First-principles data

formula, symmetry, case, method, remark, specific surface energy [J/m^2], observed
FePdSi2, P21, "(001) surface, 14.0 Å film", optB86b-vdW, doubtful: it includes the strain energy of another functional's geometry, 1.9, -
monoclinic zirconium dioxide, -, "(010) face, slab thickness = 5.2 Å", LDA, doubtful: the cell's symmetry or starting geometry may have kept it from a lower structure, 2.8, "ZrO2 (monoclinic, P21/c): mean surface energy 3.4 J/m² (surface enthalpy, anhydrous surface, averaged over facets, calorimetry on nanoparticles)"